DFT results

crystal; symmetry; case; functional; result
NbMo; Imma; -; HSE06 hybrid DFT; volume 16.4 Å³ per atom
La2NiZnC; P4/mmm; -; DFT (PBEsol); "electronic density of states near the Fermi level (within about 0.2 eV) 0.833 states/eV per atom; G_Hill 37.65 GPa; VRH Young's modulus 98.87 GPa; elastic stiffness coefficient c11 159.0 GPa; elastic stiffness coefficient c12 38.01 GPa; elastic stiffness coefficient c13 44.59 GPa"
B3N2P; Imm2; -1.5% equibiaxial strain in (100), other strain components zero; HSE12s; computed VBM–CBM gap 1.67 eV
CsAgBr2; R-3m; -; TM; ΔHf -1.11 eV/atom
ZrSi2C3; Imm2; -; DFT (PBEsol); "G_Hill 58.08 GPa; VRH Young's modulus 157.9 GPa; Hill-averaged Poisson ratio 0.359; speed of sound (longitudinal, polycrystalline) 7.915 km s⁻¹; aggregate shear-wave velocity VS 3.711 km s⁻¹"
Y2Pd2Ge; Immm; -; WC; electronic density of states near the Fermi level (within about 0.2 eV) 0.641 states/eV per atom
AgNaSn2Br6; R3; -; DFT (PBEsol); bulk modulus 21 GPa
Sc2NiSb; Amm2; -; DFT-LDA; "electronic density of states near the Fermi level (within about 0.2 eV) 0.673 states/eV per atom; mean Fermi velocity ⟨vF⟩ 2.700 10⁵ m/s"